Crystal	Space group	Case	Method	Remark	Surface energy [J/m²]
AgTcO4	I41/a	(001) surface, 8.3 Å film	PBE	doubtful: it includes the strain energy of another functional's geometry	-0.03